Computed values

Formula  Symmetry  System  Theory  Volume [Å3/atom]
CPbTi₂  P6₃/mmc  -1.5% (0001) biaxial strain  PBEsol  15